DFT results

Within r2SCAN on r2SCAN+rVV10 geometries, an isolated slab with 12 metal-atom layers built from bulk ferroelectric Pca21 ZrO2 in the (011) orientation (without surface passivation, polar axis along [001]) (remark: not checked against measurements; includes the effect of the field from its faces' net charge; it may have no barrier to the lower form; only metastable) is found to have an excess energy per surface area (mean of both faces, relative to the crystal) of 1.902 J/m² and an energy relative to the bulk monoclinic (P21/c) phase of 424.2 meV per cation.